Calculated properties

Formula & Space group & experiment & Theory & Result \\
\hline
V$_{2}$Ag$_{2}$F$_{15}$ & C2/m, No. 12 & - & r2SCAN+U & heat of formation -2.20 eV/atom \\
Cs$_{3}$BP$_{2}$ & C2/c, No. 15 & Cs3BP2 (monoclinic): density = 3.548 g/cm³ (single crystal, X-ray density) & PBE & crystallographic density D$_{x}$ 3.28 g/cm^3; signed distance to the hull of all other phases (positive above) 17 meV/atom; cohesive energy 2.97 eV/atom \\
Ta$_{2}$ThKN$_{5}$ & P4/mmm, No. 123 & - & HSE06 with spin-orbit coupling & calculated band gap 0.34 eV \\
Mo$_{3}$P$_{5}$ & P$\bar{6}$m2, No. 187 & - & r²SCAN & occupied Mo d-band center -3.56 eV \\
InBiSe$_{3}$ & Pnma, No. 62 & - & the RPA on formation and cohesion (on PBEsol's orbitals) & RPA formation energy -0.50 eV/atom; E$_{coh}$ (RPA) 2.86 eV/atom \\
Al$_{3}$Tl$_{2}$K$_{2}$F$_{13}$ & P2/m, No. 10 & - & r2SCAN+rVV10 & heat of formation -3.37 eV/atom \\
Tl(PF6)Ar2 & P4/mbm & - & r²SCAN & net magnetic moment μ 0.00 μ_B/atom \\
PdAs$_{2}$O$_{6}$ & P$\bar{3}$1m, No. 162 & - & r²SCAN & crystallographic density D$_{x}$ 6.14 g/cm^3 \\